Y<sub>6</sub>Sb<sub>5</sub>Se (010) (#12), 6.4 Å thin film
functional: HSE06 hybrid DFT
work function φ: 3.86 eV

cubic perovskite thallium manganese trichloride (#221), Br substituting for Cl, site fraction 1/18
functional: r2SCAN meta-GGA
total magnetic moment per cell: 0.000 μB
largest local spin magnetic moment μ<sub>spin</sub>: 4.486 μB